DFT results

PET-MAD-S 1.6 (machine-learned potential) run on SbO2 (antimony tetroxide) [#225] finished: shear modulus (Hill average) = 87.33 GPa, Young's modulus (Hill average) = 228.4 GPa, elastic constant C11 = 394.7 GPa, elastic constant C12 = 99.77 GPa, elastic constant C44 = 60.61 GPa, Poisson's ratio (Hill average) = 0.308
MACE-MPA-0 (machine-learned potential) run on Pb3HfTi2O9 [P-3m1] finished: shear modulus (Hill average) = 76.63 GPa, Young's modulus (Hill average) = 191.7 GPa, elastic constant C11 = 246.0 GPa, elastic constant C12 = 87.13 GPa, elastic constant C13 = 69.36 GPa, elastic constant C33 = 214.8 GPa
PET-OMat-S (machine-learned potential) run on Ga2PSb [P-4m2] finished: shear modulus (Hill average) = 36.05 GPa, Young's modulus (Hill average) = 88.98 GPa, elastic constant C11 = 114.3 GPa, elastic constant C12 = 17.32 GPa, elastic constant C13 = 37.06 GPa, elastic constant C33 = 90.55 GPa
MACE-MPA-0 (machine-learned potential) run on Fe7Mo [Im-3m] finished: shear modulus (Hill average) = 80.90 GPa, Young's modulus (Hill average) = 212.8 GPa, elastic constant C11 = 255.4 GPa, elastic constant C12 = 159.7 GPa, elastic constant C44 = 115.1 GPa, Poisson's ratio (Hill average) = 0.315
SevenNet-l3i5 (machine-learned potential) run on Ru2Cu3Al3 [P-6m2] finished: shear modulus (Hill average) = 19.18 GPa, Young's modulus (Hill average) = 54.74 GPa, elastic constant C11 = 175.9 GPa, elastic constant C12 = 126.7 GPa, elastic constant C13 = 77.65 GPa, elastic constant C33 = 209.9 GPa
GFN1-xTB (tight binding) run on Ga2AlPAs2 [#156] finished: shear modulus (Hill average) = 31.41 GPa, Young's modulus (Hill average) = 80.18 GPa, elastic constant C11 = 110.2 GPa, elastic constant C12 = 41.66 GPa, elastic constant C13 = 32.52 GPa, elastic constant C33 = 104.8 GPa
SevenNet-l3i5 (machine-learned potential) run on Sc2InAlN4 [#65] finished: shear modulus (Hill average) = 117.4 GPa, Young's modulus (Hill average) = 294.3 GPa, Poisson's ratio (Hill average) = 0.254, longitudinal speed of sound in a polycrystal = 8.146 km/s, transverse speed of sound in a polycrystal = 4.681 km/s, elastic Debye temperature = 692.9 K
CHGNet 0.3.0 (machine-learned potential) run on Be5Au [#216] finished: shear modulus (Hill average) = 33.57 GPa, Young's modulus (Hill average) = 92.09 GPa, elastic constant C11 = 163.9 GPa, elastic constant C12 = 97.39 GPa, elastic constant C44 = 33.79 GPa, Poisson's ratio (Hill average) = 0.372
AM05 run on SnSi2O6 [#5] finished: shear modulus (Hill average) = 21.93 GPa, Young's modulus (Hill average) = 54.66 GPa
RPBE run on SnGe [F-43m] finished: shear modulus (Hill average) = 28.23 GPa, Young's modulus (Hill average) = 69.11 GPa, elastic constant C11 = 69.32 GPa, elastic constant C12 = 27.95 GPa, elastic constant C44 = 34.77 GPa
LDA run on 4H-cadmium iodide [#186] finished: shear modulus (Hill average) = 11.07 GPa, Young's modulus (Hill average) = 28.39 GPa, energy relative to the R-3m structure = -0.01 meV/atom; vs experiment: CdI2 (CdI2 type, P-3m1): shear modulus = 8.51 GPa (298 K, Hill average from single-crystal constants, Brillouin scattering)
EAM (force field) run on PdPtNi6 [#123] finished: shear modulus (Hill average) = 67.82 GPa, Young's modulus (Hill average) = 181.9 GPa, elastic constant C11 = 242.5 GPa, elastic constant C12 = 166.6 GPa, elastic constant C13 = 164.6 GPa, elastic constant C33 = 239.9 GPa
PET-MAD-S 1.6 (machine-learned potential) run on SrMg2Pb [#123] (remark: doubtful: it relaxed to a cell whose proportions differ from the given one's by over 8%) finished: shear modulus (Hill average) = 10.05 GPa, Young's modulus (Hill average) = 26.96 GPa, elastic constant C11 = 36.70 GPa, elastic constant C12 = 20.37 GPa, elastic constant C13 = 27.02 GPa, elastic constant C33 = 33.92 GPa
LDA run on wurtzite gallium nitride finished: shear modulus (Hill average) = 111.5 GPa, Young's modulus (Hill average) = 281.7 GPa, elastic constant C11 = 360.4 GPa, elastic constant C12 = 135.4 GPa, elastic constant C13 = 98.62 GPa; vs experiment: shear modulus = 120 GPa (isotropic average), Young's modulus = 294 GPa, C11 = 374 GPa (wurtzite), C12 = 145 GPa (298 K), C13 = 106 GPa (wurtzite, single crystal, bulk)
r2SCAN run on ZrV [#65] (remark: doubtful) finished: shear modulus (Hill average) = 25.51 GPa, Young's modulus (Hill average) = 70.10 GPa, Poisson's ratio (Hill average) = 0.374, longitudinal speed of sound in a polycrystal = 4.505 km/s, transverse speed of sound in a polycrystal = 2.021 km/s, elastic Debye temperature = 254.8 K
MACE-MPA-0 (machine-learned potential) run on Ba3HfSn2O9 [#123] finished: shear modulus (Hill average) = 86.94 GPa, Young's modulus (Hill average) = 216.4 GPa, Poisson's ratio (Hill average) = 0.244, longitudinal speed of sound in a polycrystal = 5.929 km/s, transverse speed of sound in a polycrystal = 3.449 km/s, elastic Debye temperature = 464.8 K
MACE-MPA-0 (machine-learned potential) run on MnNbO4 [#65] (remark: not the ground state) finished: shear modulus (Hill average) = 66.15 GPa, Young's modulus (Hill average) = 174.0 GPa, Poisson's ratio (Hill average) = 0.316, longitudinal speed of sound in a polycrystal = 7.057 km/s, transverse speed of sound in a polycrystal = 3.664 km/s, elastic Debye temperature = 534.8 K
bond-order (force field) run on wurtzite CdTe [P63mc], started as wurtzite finished: shear modulus (Hill average) = 15.79 GPa, Young's modulus (Hill average) = 41.48 GPa, elastic constant C11 = 59.35 GPa, elastic constant C12 = 27.79 GPa, elastic constant C13 = 23.79 GPa, elastic constant C33 = 63.53 GPa; vs experiment: CdTe (F-43m): shear modulus = 13.9 GPa (polycrystal); CdTe (zincblende, F-43m): Young's modulus = 37 GPa
PET-OMAD-S (machine-learned potential) run on GaSc2AlN4 [#10] finished: shear modulus (Hill average) = 124.8 GPa, Young's modulus (Hill average) = 316.0 GPa, Poisson's ratio (Hill average) = 0.266, longitudinal speed of sound in a polycrystal = 8.819 km/s, transverse speed of sound in a polycrystal = 4.980 km/s, elastic Debye temperature = 765.3 K
PET-OMat-S+D3(BJ) (machine-learned potential) run on α-aluminum fluoride finished: shear modulus (Hill average) = 62.75 GPa, Young's modulus (Hill average) = 125.0 GPa, elastic constant C11 = 109.4 GPa, elastic constant C12 = -40.85 GPa, elastic constant C13 = 31.72 GPa, elastic constant C33 = 171.6 GPa
revTPSS run on rock salt lead selenide [#225] finished: shear modulus (Hill average) = 28.38 GPa, Young's modulus (Hill average) = 72.19 GPa, elastic constant C11 = 135.4 GPa, elastic constant C12 = 11.38 GPa, elastic constant C44 = 15.79 GPa; vs experiment: shear modulus = 25.9 GPa (clausthalite), Young's modulus = 65.2 GPa (rock salt, ultrasonic sound velocity), C11 = 124 GPa (300 K), C12 = 19.3 GPa (rock salt, 298 K), C44 = 16.42 GPa (rock salt, 195.8 K)
MACE-MPA-0 (machine-learned potential) run on Ti4Co7Al6 [#229] finished: shear modulus (Hill average) = 55.90 GPa, Young's modulus (Hill average) = 149.9 GPa, elastic constant C11 = 205.5 GPa, elastic constant C12 = 132.2 GPa, elastic constant C44 = 74.23 GPa, Poisson's ratio (Hill average) = 0.341
PET-OMAD-S (machine-learned potential) run on InAl5P6 [#8] finished: shear modulus (Hill average) = 38.61 GPa, Young's modulus (Hill average) = 99.71 GPa, Poisson's ratio (Hill average) = 0.291, Vickers hardness (empirical estimate) = 5.830 GPa, longitudinal speed of sound in a polycrystal = 6.792 km/s, transverse speed of sound in a polycrystal = 3.687 km/s
PET-OMat-S (machine-learned potential) run on MgCoO2 [#123] finished: shear modulus (Hill average) = 38.86 GPa, Young's modulus (Hill average) = 103.5 GPa, elastic constant C11 = 220.4 GPa, elastic constant C12 = 118.9 GPa, elastic constant C13 = 4.57 GPa, elastic constant C33 = 238.3 GPa